Computed values

DD-RSH-CAM run on ZrHfO4 [P-1, #2], Ag_i, ordered alloy finished: distance from the Ag atom to its nearest neighbour, O (charge +3) = 1.94 Å, distance from the Ag atom to its nearest neighbour, O (charge +2) = 2.05 Å, distance from the Ag atom to its nearest neighbour, O (charge +1) = 2.13 Å, distance from the Ag atom to its nearest neighbour, O (charge -1) = 2.12 Å